Simulation summary

According to r2SCAN+rVV10, Br/Ir(111) with 7.9 Br atoms nm⁻² adsorbed on the originally clean surface (0.76 nm² supercell) has a mean Bader charge before modification of surface Ir bonded to 1 Br of the added atoms of -0.07 e, a mean net atomic charge (Bader) after modification, surface Ir with 1 added Br neighbors of 0.07 e, a mean d(Ir–Ir) of intact back bonds, pre-modification, surface Ir receiving 1 added Br of 2.699 angstrom and an average length of the unbroken Ir–Ir back bonds after surface modification, for surface Ir atoms with 1 added Br attached of 2.702 angstrom.
At the r2SCAN+rVV10 level, NH<sub>2</sub>/NH-bearing a-Si<sub>3</sub>N<sub>4</sub> in a rearranged geometry after 2.6 NH<sub>2</sub> → Br substitutions per nm² (1.16 nm² supercell) (remark: one patch of a glass that a learned potential made) shows a mean Bader charge before modification of surface Si bonded to 1 Br of the added atoms of 3.19 e, a mean net atomic charge (Bader) after modification, surface Si with 1 added Br neighbors of 3.08 e, an initial mean bond distance to back-bonded N neighbours, intact bonds, for surface Si that takes up 1 added Br of 1.768 angstrom and a ⟨d(Si–N)⟩ of the intact back bonds after modification for surface Si bonded to 1 of the added Br atoms of 1.757 angstrom.
At the r2SCAN+rVV10 level, MgO(100), initially unterminated, after 11.4 O/nm² were exchanged for 2 F each (1.41 nm² supercell) (remark: a rebuilt layer, which a real surface needn't reach; the slab may be too thin) shows a mean Bader charge on the unmodified surface, lifted Mg bonded to 5 added F of 1.74 e and a ⟨q<sub>Bader</sub>⟩ after modification, lifted surface Mg bonded to 5 added F of 1.79 e.
According to r2SCAN+rVV10, initially clean InP(110) with 4.1 adsorbed HF molecules per nm² (1.47 nm² supercell) (remark: a rebuilt layer, which a real surface needn't reach) has a mean Bader charge before modification of surface In bonded to 1 F of the added atoms of 0.87 e, a mean net atomic charge (Bader) after modification, surface In with 1 added F neighbors of 1.19 e, an initial mean bond distance to back-bonded P neighbours, intact bonds, for surface In that takes up 1 added F of 2.512 angstrom and a ⟨d(In–P)⟩ of the intact back bonds after modification for surface In bonded to 1 of the added F atoms of 2.551 angstrom.
At the r2SCAN+rVV10 level, initially bare AlN(10-10), after adsorbing 3.2 HF per nm² (0.93 nm² cell) shows a mean Bader charge before modification of surface Al bonded to 1 F of the added atoms of 2.43 e, a mean net atomic charge (Bader) after modification, surface Al with 1 added F neighbors of 2.54 e, an initial mean bond distance to back-bonded N neighbours, intact bonds, for surface Al that takes up 1 added F of 1.810 angstrom and a ⟨d(Al–N)⟩ of the intact back bonds after modification for surface Al bonded to 1 of the added F atoms of 1.886 angstrom.
At the r2SCAN+rVV10 level, Si0.5Ge0.5(100)-(2×1), with one H on each dimer atom, after replacing 3.3 H per nm² by Br (1.23 nm² cell) (remark: one random arrangement of the alloy) shows a mean Bader charge before modification of surface Si bonded to 1 Br of the added atoms of 0.86 e, a mean net atomic charge (Bader) after modification, surface Si with 1 added Br neighbors of 0.75 e, an average length of intact back bonds to Ge and Si before modification, for surface Si that bonds to 1 added Br of 2.398 angstrom and a post-modification mean length of intact back-bonds to Ge and Si at surface Si sites with 1 added Br of 2.399 angstrom.
According to r2SCAN+rVV10, initially bare anatase TiO2(101), after adsorbing 7.8 HCl per nm² (1.16 nm² cell) has a mean Bader charge before modification of surface O bonded to 1 H of the added atoms of -1.04 e, a mean net atomic charge (Bader) after modification, surface O with 1 added H neighbors of -1.24 e, an initial mean bond distance to back-bonded Ti neighbours, intact bonds, for surface O that takes up 1 added H of 1.829 angstrom and a ⟨d(O–Ti)⟩ of the intact back bonds after modification for surface O bonded to 1 of the added H atoms of 1.981 angstrom.
At the r2SCAN+rVV10 level, Cl-terminated Si(111) (one Cl per top Si atom) with 2.6 Cl per nm² replaced by F (1.15 nm² supercell) shows a mean Bader charge before modification of surface Si bonded to 1 F of the added atoms of 0.71 e, a mean net atomic charge (Bader) after modification, surface Si with 1 added F neighbors of 0.89 e, a mean d(Si–Si) of intact back bonds, pre-modification, surface Si receiving 1 added F of 2.349 angstrom and an average length of the unbroken Si–Si back bonds after surface modification, for surface Si atoms with 1 added F attached of 2.349 angstrom.
According to r2SCAN+rVV10, initially bare TiN(111), ending in Ti, after replacing 1.1 N per nm² by 3 Cl each (0.93 nm² supercell) (remark: its electronic state is in doubt) has a mean Bader charge before modification of surface Ti bonded to 1 Cl of the added atoms of 1.04 e, a mean net atomic charge (Bader) after modification, surface Ti with 1 added Cl neighbors of 1.13 e, an initial mean bond distance to back-bonded N neighbours, intact bonds, for surface Ti that takes up 1 added Cl of 2.059 angstrom and a ⟨d(Ti–N)⟩ of the intact back bonds after modification for surface Ti bonded to 1 of the added Cl atoms of 2.057 angstrom.
At the r2SCAN+rVV10 level, initially bare cubic TaN(100), after adsorbing 7.8 Cl per nm² (0.77 nm² cell) (remark: r2SCAN+rVV10's magnetism here may be an artefact; the starting surface has a lower form) shows a mean Bader charge before modification of surface Ta bonded to 1 Cl of the added atoms of 1.90 e, a mean net atomic charge (Bader) after modification, surface Ta with 1 added Cl neighbors of 2.23 e, an initial mean bond distance to back-bonded N neighbours, intact bonds, for surface Ta that takes up 1 added Cl of 2.189 angstrom and a ⟨d(Ta–N)⟩ of the intact back bonds after modification for surface Ta bonded to 1 of the added Cl atoms of 2.208 angstrom.
According to r2SCAN+rVV10, a rearranged form of bare β-Ga2O3(010), after adsorbing 15.3 HF per nm² (1.37 nm² cell) (remark: a rebuilt layer, which a real surface needn't reach) has a mean Bader charge before modification of surface Ga bonded to 2 F of the added atoms of 1.96 e, a mean net atomic charge (Bader) after modification, surface Ga with 2 added F neighbors of 2.09 e, an initial mean bond distance to back-bonded O neighbours, intact bonds, for surface Ga that takes up 2 added F of 1.959 angstrom and a ⟨d(Ga–O)⟩ of the intact back bonds after modification for surface Ga bonded to 2 of the added F atoms of 1.955 angstrom.
According to r2SCAN+rVV10, Cl/Ag(111) with 13.9 Cl atoms nm⁻² adsorbed on the originally clean surface (0.86 nm² supercell) (remark: a rebuilt layer, which a real surface needn't reach) has a mean Bader charge before modification of surface Ag bonded to 1 Cl of the added atoms of 0.02 e, a mean net atomic charge (Bader) after modification, surface Ag with 1 added Cl neighbors of 0.13 e, a mean d(Ag–Ag) of intact back bonds, pre-modification, surface Ag receiving 1 added Cl of 2.880 angstrom and an average length of the unbroken Ag–Ag back bonds after surface modification, for surface Ag atoms with 1 added Cl attached of 2.884 angstrom.
At the r2SCAN+rVV10 level, the initially bare amorphous InGaZnO<sub>4</sub> surface at an adsorbed HF coverage of 6.0 nm⁻² (1.16 nm² supercell) (remark: a rebuilt layer, which a real surface needn't reach; one patch of a glass that a learned potential made) shows a mean Bader charge before modification of surface Ga bonded to 1 F of the added atoms of 1.90 e, a mean net atomic charge (Bader) after modification, surface Ga with 1 added F neighbors of 2.00 e, an initial mean bond distance to back-bonded O neighbours, intact bonds, for surface Ga that takes up 1 added F of 1.866 angstrom and a ⟨d(Ga–O)⟩ of the intact back bonds after modification for surface Ga bonded to 1 of the added F atoms of 1.920 angstrom.
According to r2SCAN+rVV10, Br-covered Ge(100) at 3.1 Br atoms/nm², starting from the clean p(2×2) buckled-dimer surface (1.28 nm² supercell) has a mean Bader charge before modification of surface Ge bonded to 1 Br of the added atoms of 0.07 e, a mean net atomic charge (Bader) after modification, surface Ge with 1 added Br neighbors of 0.40 e, a mean d(Ge–Ge) of intact back bonds, pre-modification, surface Ge receiving 1 added Br of 2.500 angstrom and an average length of the unbroken Ge–Ge back bonds after surface modification, for surface Ge atoms with 1 added Br attached of 2.480 angstrom.
According to r2SCAN+rVV10, the initially bare amorphous Al<sub>2</sub>O<sub>3</sub> surface at an adsorbed HCl coverage of 14.4 nm⁻² (1.11 nm² supercell) (remark: a rebuilt layer, which a real surface needn't reach; one patch of a glass that a learned potential made) has a mean Bader charge before modification of surface O bonded to 1 H of the added atoms of -1.71 e, a mean net atomic charge (Bader) after modification, surface O with 1 added H neighbors of -1.52 e, an initial mean bond distance to back-bonded Al neighbours, intact bonds, for surface O that takes up 1 added H of 1.773 angstrom and a ⟨d(O–Al)⟩ of the intact back bonds after modification for surface O bonded to 1 of the added H atoms of 1.826 angstrom.
According to r2SCAN+rVV10, hydroxylated monoclinic HfO2(001), with 7.6 bridging OH per nm², after adsorbing 3.8 HCl per nm² (1.05 nm² cell) has a mean Bader charge before modification of surface Hf bonded to 1 Cl of the added atoms of 2.69 e, a mean net atomic charge (Bader) after modification, surface Hf with 1 added Cl neighbors of 2.72 e, an initial mean bond distance to back-bonded O neighbours, intact bonds, for surface Hf that takes up 1 added Cl of 2.093 angstrom and a ⟨d(Hf–O)⟩ of the intact back bonds after modification for surface Hf bonded to 1 of the added Cl atoms of 2.135 angstrom.
At the r2SCAN+rVV10 level, initially clean RuAl(110) after adsorption of 1.0 S atoms per nm² (1.00 nm² supercell) (remark: r2SCAN+rVV10's magnetism here may be an artefact) shows a mean Bader charge before modification of surface Al bonded to 1 S of the added atoms of 1.72 e, a mean net atomic charge (Bader) after modification, surface Al with 1 added S neighbors of 1.99 e, an initial mean bond distance to back-bonded Ru neighbours, intact bonds, for surface Al that takes up 1 added S of 2.574 angstrom and a ⟨d(Al–Ru)⟩ of the intact back bonds after modification for surface Al bonded to 1 of the added S atoms of 2.595 angstrom.
At the r2SCAN+rVV10 level, initially bare Al(110), after adsorbing 2.2 Br per nm² (0.90 nm² cell) shows a mean Bader charge before modification of surface Al bonded to 1 Br of the added atoms of -0.07 e, a mean net atomic charge (Bader) after modification, surface Al with 1 added Br neighbors of 0.74 e, a mean d(Al–Al) of intact back bonds, pre-modification, surface Al receiving 1 added Br of 2.789 angstrom and an average length of the unbroken Al–Al back bonds after surface modification, for surface Al atoms with 1 added Br attached of 2.846 angstrom.
According to r2SCAN+rVV10, an originally pristine wurtzite-type ZnO(10-10) surface carrying 4.5 H adatoms per nm² (1.34 nm² supercell) has a mean Bader charge before modification of surface O bonded to 1 H of the added atoms of -1.24 e, a mean net atomic charge (Bader) after modification, surface O with 1 added H neighbors of -1.26 e, an initial mean bond distance to back-bonded Zn neighbours, intact bonds, for surface O that takes up 1 added H of 1.885 angstrom and a ⟨d(O–Zn)⟩ of the intact back bonds after modification for surface O bonded to 1 of the added H atoms of 2.042 angstrom.
According to r2SCAN+rVV10, surface-hydroxylated hexagonal La<sub>2</sub>O<sub>3</sub>(0001) with a rearranged, OH-bearing structure, after replacement of 5.0 × 10¹⁴ OH/cm² with Br (1.20 nm² supercell) (remark: a rebuilt layer, which a real surface needn't reach) has a mean Bader charge before modification of surface La bonded to 2 Br of the added atoms of 2.14 e, a mean net atomic charge (Bader) after modification, surface La with 2 added Br neighbors of 2.09 e, an initial mean bond distance to back-bonded O neighbours, intact bonds, for surface La that takes up 2 added Br of 2.514 angstrom and a ⟨d(La–O)⟩ of the intact back bonds after modification for surface La bonded to 2 of the added Br atoms of 2.533 angstrom.
According to r2SCAN+rVV10, a reconstruction of the F-bearing fluorinated (-111) facet of m-ZrO<sub>2</sub>, after HF adsorption (1.5 molecules nm⁻²) (1.33 nm² supercell) has a mean Bader charge before modification of surface Zr bonded to 1 F of the added atoms of 2.79 e, a mean net atomic charge (Bader) after modification, surface Zr with 1 added F neighbors of 2.81 e, an average length of intact back bonds to F and O before modification, for surface Zr that bonds to 1 added F of 2.149 angstrom and an avg. length of intact Zr–F/Zr–O back bonds, after modification, surface Zr with 1 added F of 2.185 angstrom.
According to r2SCAN+rVV10, the surface formed by adsorbing HCl on bare rutile SnO<sub>2</sub>(110) at an areal density of 4.7 nm⁻² (1.29 nm² supercell) (remark: sensitive to the slab's thickness) has a mean Bader charge before modification of surface O bonded to 1 H of the added atoms of -1.22 e, a mean net atomic charge (Bader) after modification, surface O with 1 added H neighbors of -1.26 e, an initial mean bond distance to back-bonded Sn neighbours, intact bonds, for surface O that takes up 1 added H of 1.978 angstrom and a ⟨d(O–Sn)⟩ of the intact back bonds after modification for surface O bonded to 1 of the added H atoms of 2.101 angstrom.
At the r2SCAN+rVV10 level, initially bare NiSi(010), in the setting Pnma, whose b is the shortest axis, after adsorbing 14.2 F per nm² (1.13 nm² cell) (remark: a rebuilt layer, which a real surface needn't reach; the starting surface has a lower form) shows a mean Bader charge before modification of surface Si bonded to 1 F of the added atoms of 0.29 e, a mean net atomic charge (Bader) after modification, surface Si with 1 added F neighbors of 1.23 e, an average length of intact back bonds to Ni and Si before modification, for surface Si that bonds to 1 added F of 2.366 angstrom and a post-modification mean length of intact back-bonds to Ni and Si at surface Si sites with 1 added F of 2.322 angstrom.
At the r2SCAN+rVV10 level, initially clean GaN(10-10) after adsorption of 2.0 F atoms per nm² (0.99 nm² supercell) shows a mean Bader charge before modification of surface Ga bonded to 1 F of the added atoms of 1.55 e, a mean net atomic charge (Bader) after modification, surface Ga with 1 added F neighbors of 1.82 e, an initial mean bond distance to back-bonded N neighbours, intact bonds, for surface Ga that takes up 1 added F of 1.867 angstrom and a ⟨d(Ga–N)⟩ of the intact back bonds after modification for surface Ga bonded to 1 of the added F atoms of 1.934 angstrom.